Y2Co2Zn (P4/mbm) / PBEsol+DMFT / maximum PM-phase persistent d-shell moment 0.277 Bohr magnetons / largest instantaneous d-shell magnetic moment 1.430 Bohr magnetons
MgYPt4Al2, film, in (11-20) orientation,, ~9 Å thick, indexed on the ordered crystal's axes / HSE06 / calculated energy gap 0.00 eV
Pd5AuIn6 (P2/m) / optB88-vdW (remark: doubtful: it includes the strain energy of another functional's geometry) / heat of formation -0.33 eV per atom
Pt4SSe7 (P3m1) / OFR2 / average DOS within approximately ±0.4 eV of the Fermi level 0.204 states/eV per atom
Cd3HgZnS5 (11-20) surface (R3m), 8.1 Å thick layer / HSE06 / electron affinity (EA) 4.07 eV
Zr4ZnInC2 (P-6m2) / r2SCAN / heat of formation -0.73 eV per atom
LaVOSe2 (C2/m) / SOGGA / average DOS within approximately ±0.4 eV of the Fermi level 0.613 states/eV per atom / degree of spin polarisation around E_F 94.04 % / maximum site-projected spin moment 1.921 Bohr magnetons
MgLa2CoO6 (R-3), point defect Ir_Co, substituted fraction x = 1/4 / r2SCAN / calculated widest DOS gap near the Fermi level E_F 1.208 eV / calculated gap between the highest occupied and lowest unoccupied levels 0.000 eV
SrMgIrGe2 (I-4m2), point defect Pb_Ge, substituted fraction x = 1/10 / HSE06 / substitution energy E_sub 0.87 eV
Pb4SnS5 (C2/m) / PBEsol (remark: without LO-TO splitting) / highest optical phonon frequency at Γ 220 cm⁻¹
Nb2MnSi2 (P4/mbm), (100) surface, 6.3 Å film / HISS (remark: not the ground state; doubtful: it includes the strain energy of another functional's geometry) / specific surface energy 2.71 J/m²
Hf2CoNi6, film, in (001) orientation,, ~12 Å thick, indexed on the ordered crystal's axes / HSE06 (remark: doubtful) / work function Φ 4.46 eV
Sc3Rh2In3 (P-62m), Ir substituting for Rh, 1 in 6 / PET-OMat-S (machine-learned potential) / substitution energy E_sub 0.03 eV
Mg2Pb5S4Se3 (Cm), point defect P_Se (site 2 of 3), substituted fraction x = 1/9 / HSE06 / substitution energy E_sub 2.27 eV
Ba2PdPH (100) surface (P21/m), 13.0 Å thick layer / LDA / electron affinity (EA) 1.72 eV
Rb2MnHgCl6 (100) surface (Fm-3m), 14.4 Å thick layer / PBEsol (remark: not the ground state) / electron affinity (EA) 5.17 eV